Simulation summary

Formula  Space group  Theory  ΔEf [eV per atom]
Ba5SnGe2  I4/mcm  r²SCAN  -0.71
Mg3IrZn8  R3m  r²SCAN  -0.18
ZnInBi  F-43m  r2SCAN+rVV10  0.08
monoclinic Mg2CrSbO6  P2_1/m  r2SCAN+U  -2.37